{"compound": "Sc4In2O", "space_group": "I4/mmm", "method": "DFT (r2SCAN)", "remark": "only rough, in a semimetal", "ratio of the second-greatest to the greatest of the three principal plasma energies": 1}
{"compound": "MgBe2Te3", "space_group": "Cc", "method": "derived from AMSET without the carriers' screening of phonons (r2SCAN's bands fitted to HSE06's, with spin-orbit coupling), and from the phonons' Boltzmann equation (r2SCAN+rVV10)", "peak figure of merit with holes at 900 K for the lattice scaled from 300 K": 0.273}
{"compound": "Sb2Te2S", "space_group": "R-3m", "method": "rev-vdW-DF2", "density [g/cm³]": 5.91, "energy above competing phases [meV/atom]": -8}
{"compound": "Cd4TeSe3", "space_group": "Pmm2", "method": "DD-RSH-CAM with spin-orbit coupling", "calculated excess of the least direct gap over the band gap by DD-RSH-CAM [eV]": 0.00}
{"compound": "calcite LuBO3", "method": "r2SCANh", "remark": "without LO-TO splitting", "highest zone-center phonon frequency [cm-1]": 1265}
{"compound": "AlGeTe3", "space_group": "P-31m", "method": "Boltzmann equation in r2SCAN+D4", "share of the lattice thermal conductivity that is tunnelling between modes at 300 K by the Boltzmann equation in r2SCAN [%]": 3.80, "mean lattice thermal conductivity at 300 K by the Boltzmann equation in r2SCAN [W/(m K)]": 3.78, "mean width of the phonons, as a share of their frequency, in r2SCAN with dispersion forces at 300 K [%]": 2.5, "lattice thermal conductivity in r2SCAN with dispersion forces at 300 K in the worst direction [W/(m K)]": 0.954, "ratio of the best direction's lattice thermal conductivity to the worst's at 300 K by the Boltzmann equation in r2SCAN": 5.43}
{"compound": "InIrO4", "space_group": "P21/c", "method": "r2SCANh", "largest atomic moment [μB]": 0.74, "magnetisation [T]": 0.00}
{"compound": "orthorhombic Pb2Sb2O7", "space_group": "Ima2", "method": "DFT (r2SCAN)", "calculated least direct gap [eV]": 2.55}
{"compound": "Dy2Hg3", "space_group": "P2_1/m", "method": "isotropic Eliashberg theory in r2SCAN", "superconducting temperature by isotropic Eliashberg theory [K]": 0.3}
{"compound": "spinel CdAl2S4", "space_group": "Fd-3m", "system": "(311) surface, another cut", "method": "DFT (r2SCAN)", "remark": "perhaps lowered by a distortion", "surface energy [J/m2]": 0.63}
{"compound": "ThSiO4", "space_group": "I41/amd", "method": "Boltzmann equation in r2SCAN", "share of the lattice thermal conductivity that is tunnelling between modes at 300 K by the Boltzmann equation in r2SCAN [%]": 2.00, "ratio of the best direction's lattice thermal conductivity to the worst's at 300 K by the Boltzmann equation in r2SCAN": 1.25, "lattice thermal conductivity in its worst direction at 300 K by the Boltzmann equation in r2SCAN [W/(m K)]": 14.17, "mean width of the phonons, as a share of their frequency, at 300 K by the Boltzmann equation in r2SCAN [%]": 0.90, "mean lattice thermal conductivity in r2SCAN at 300 K [W/(m K)]": 15.4}
{"compound": "CaAl2As2", "space_group": "R-3m", "method": "DFT (r2SCAN)", "volume [Å³/atom]": 23.3}